DFT results

Sn4GeTe4Se in R3m / HSE06 / calculated least direct gap: 0.45 eV / calculated band gap with spin-orbit coupling: 0.17 eV
LiCaBi in Pnma, orthorhombic / HSE06 / calculated least direct gap: 1.04 eV / calculated band gap with spin-orbit coupling: 0.47 eV